Calculated properties

At the DD-RSH-CAM level, C_F in α-AlF3 in #167 shows a closest carbon–aluminum distance, charge state -3 of 1.97 Å and a Δr(C) from the lattice site, q = -3 of 1.06 Å.